interstitial H near the interface of SiO2 on Si(001) under 1.5% biaxial tension (8.2 Å into the Si from interface 1, bonded to 2 Si at charge +1, bonded to 1 Si at charge -1) was studied in DFT-HSE06 (remark: one site in one model; this method missed its lab check), where its isotropic 29Si hyperfine parameter at the most spin-polarized atom in charge state 0 equals -130.8 MHz.